With HSE06, we obtain for Li4Pd5O12 (space group #15) a computed electronic band gap of 2.51 eV.